Computed values

According to r2SCAN meta-GGA, Ba2Zn2In [Immm] has a nearest-neighbour Zn–In distance of 2.75 Å and a nearest-neighbour Ba–Zn distance of 3.51 Å.

According to r2SCAN meta-GGA, YTa2Fe9 [R-3m] has a B_0 of 165 GPa.

At the r2SCAN meta-GGA level, Ba2AlTaO6 [Fm-3m] shows a bandgap pressure coefficient α_P of 8.9 meV/GPa, a calculated band gap volume deformation potential of -1.59 eV, a calculated derivative of the smallest direct gap with respect to ln V of -1.59 eV and a B of 178 GPa.

At the r2SCAN+rVV10 level, AgBrCl6 [P-1] shows a hole effective mass at 6° from the a* axis of 1.1 m_0, a m* of holes at 9° from the normal to (001) of 4.9 m_0 and an effective hole mass along a direction 6 degrees from the crystallographic b axis of 8.9 m_0.

According to r2SCAN+rVV10 shifted to the HSE06 gap, beta-GeBr4 has a photon energy at which the direct absorption coefficient reaches 1 μm⁻¹ of 4.29 eV, a calculated offset of the absorption onset above the band gap of 0.08 eV, a photon energy at which the direct absorption coefficient reaches 10 μm⁻¹ of 4.39 eV, an absorption coefficient at 589 nm from direct transitions of 0.00 per μm and an ideal solar cell efficiency for a 0.5 μm thick absorber with direct absorption only of 0.0 %.

According to r2SCAN meta-GGA, CsMgVO4 [P21/m] has a Cs-site V_zz of -8.19 ×10²¹ V/m², a (V_xx − V_yy)/V_zz at the Cs site of 0.98, a Cs NQCC (absolute value) of 0.680 MHz, a Cs NQR frequency ν_NQR (highest line) of 0.131 MHz, a Mg-site V_zz of 1.49 ×10²¹ V/m² and a (V_xx − V_yy)/V_zz at the Mg site of 0.42.

According to r2SCAN meta-GGA, SrLa2TeO7 [P21/c] has a C11 of 152 GPa, a C12 of 71.3 GPa, a C13 of 73.8 GPa, a C22 of 170 GPa, a C23 of 61.2 GPa and a C33 of 176 GPa.

According to r2SCAN meta-GGA, Cs3TlTe2O8 [P-3m1] has a cesium 5p occupation number per atom of 5.9, a DOS-weighted average of E − E_VBM over occupied Cs 5p states of -6.22 eV, a thallium 6s occupation number per atom of 1.8, a DOS-weighted average of E − E_VBM over occupied Tl 6s states of -2.12 eV, a thallium 6p occupation number per atom of 0.5 and a DOS-weighted average of E − E_VBM over occupied Tl 6p states of -3.61 eV.

According to r2SCAN meta-GGA, La2Pt7 [R-3m] has a volume per atom of 19 Å^3/atom.

According to r2SCAN + spin-orbit coupling, K6IBr5 [C2/m] has a spin-orbit-induced spin splitting in the valence band of 0.00 meV, a linear-in-k valence-band spin-splitting parameter of 0.00 eV Å, a conduction band spin-splitting energy of 0.00 meV and a k-linear conduction-band spin-splitting coefficient of 0.00 eV Å.

According to r2SCAN meta-GGA, ordered Sr0.75Ca0.25SnO3 [Pm] has a Ca-site V_zz of -2.67 ×10²¹ V/m², a (V_xx − V_yy)/V_zz at the Ca site of 0.09, a Ca NQCC (absolute value) of 2.63 MHz and a Ca NQR frequency ν_NQR (highest line) of 0.563 MHz.

At the r2SCAN meta-GGA level, ZnSnF6 [Fm-3m] shows a C11 of 195 GPa, a C12 of 40.2 GPa and a C44 of 19.0 GPa.